Simulation summary

At the r2SCAN-L level, NbRu2Mg (Fm-3m) shows a mean density of states in a window of roughly ±0.2 eV centred on E_F of 0.757 states/eV per atom and a mean Fermi speed of 3.972 10⁵ m/s.